Task: estimate the PBEsol result for the AgCuNiSn (10-10) surface in R-3m (3.8 Å film).
Answer: density of states within about 0.2 eV of the Fermi level 0.547 states/eV per atom

Task: estimate the PBEsol result for Na_Mo in Mo2GaC MAX phase in P63/mmc (1 in 16).
Answer: density of states within about 0.4 eV of the Fermi level 0.541 states/eV per atom

Task: estimate the LDA result for V_Zn^{×} in Sc3ZnO in Pm-3m (40-atom cell).
Answer: density of states within about 0.4 eV of the Fermi level 0.648 states/eV per atom

Q: What does HISS give for the Y6CuSe3S2 (010) surface in C2/m (5.9 Å film) (remark: doubtful: it includes the strain energy of another functional's geometry)?
A: The surface energy is 1.04 J/m2.

Task: estimate the rVV10 result for V_Ti^{×} (site 1 of 2) in ordered Hf0.2Ti0.8S2 in P-3m1 (45-atom cell, from the pure elements).
Answer: formation energy 5.60 eV

Task: estimate the r2SCAN result for V_Ge^{×} (site 2 of 7) in ordered Sn0.375Ge0.4375Si0.1875 in Pm (32-atom cell).
Answer: mean outward shift of the defect site's first shell of neighbours -0.537 Å and largest shift of a host atom 2.062 Å

Q: What does GAM give for He_i^{×} in Ba3Au2Ge4 in C2/m (27-atom cell, from the pure elements) (remark: doubtful: it includes the strain energy of another functional's geometry)?
A: The formation energy is 0.79 eV.

Q: What does r2SCAN give for Sr_i^{×} in Sr2PdCu4Sb3 in P-4m2 (30-atom cell)?
A: The density of states within about 0.4 eV of the Fermi level is 0.276 states/eV per atom.